rev-vdW-DF2//r2SCAN+rVV10 run on bare Mo(110), reaction MoOF4 → MoOF4* (between the inhibitors) at a full inhibitor layer of butanethiol (bound by BuSH → C4H9S* + ½ H2; 5.9 per nm²), less one molecule per cell,, 1.54 nm² cell (remark: not checked against measurements; the inhibitors move aside, over an unknown barrier; the top may be a constrained point on the way into the layer) finished: apparent activation energy relative to the separated reactants = -0.94 eV
rev-vdW-DF2//r2SCAN+rVV10 run on Ru(0001) (clean surface), reaction MoCl5 → MoCl5* (between the inhibitors) at a full inhibitor layer of butanal (bound by butanal → C4H7O* + ½ H2; 3.8 per nm²), 1.57 nm² surface unit cell (remark: not checked against measurements; the top may be a constrained point on the way into the layer) finished: apparent activation energy relative to the separated reactants = -0.96 eV
HSE06-D3(BJ)//r2SCAN+rVV10 run on amorphous SiO2 with 4.1 OH per nm², reaction O-[C4H12NSi]* + Zr(NMe2)4 → O-Zr(NMe2)3* + [C4H12NSi]NMe2 (Zr(NMe2)4 = tetrakis(dimethylamido)zirconium) at a full inhibitor layer of bis(dimethylamino)dimethylsilane (bound by SiMe2(NMe2)2 + H* → SiC4H12N* + C2H7N; 2.1 per nm²), less one molecule per cell,, 1.45 nm² cell (remark: not checked against measurements; one patch of a glass that a learned potential made; the reference layer relaxed to a lower form; the slab has a lower form) finished: apparent activation energy relative to the separated reactants = 0.66 eV, ΔE‡ (from the adsorbed state) = 1.58 eV, reaction energy with the products still adsorbed, referenced to the separated reactants = -0.89 eV, reaction energy between isolated reactants and isolated products = -0.45 eV
rev-vdW-DF2//r2SCAN+rVV10 run on amorphous Si3N4 surface with 4.3 NH2 nm⁻² and 4.3 NH nm⁻², reaction N-H* + Hf(NMe2)4 → N-Hf(NMe2)3* + HNMe2 (Hf(NMe2)4 = tetrakis(dimethylamido)hafnium) at a full inhibitor layer of dichlorodimethylsilane (bound by SiMe2Cl2 + H* → SiC2H6Cl* + HCl; 2.6 per nm²), 1.16 nm² surface unit cell (remark: not checked against measurements; its edge-sharing tetrahedra may be unusually reactive; one patch of a glass that a learned potential made; the slab has a lower form) finished: apparent activation energy relative to the separated reactants = 1.25 eV, ΔE‡ (from the adsorbed state) = 1.93 eV, inhibitor-induced shift in transition-state energy (inhibited minus uninhibited surface, each at its best site) = 1.89 eV, reaction energy with the products still adsorbed, referenced to the separated reactants = 1.20 eV, reaction energy between isolated reactants and isolated products = 0.54 eV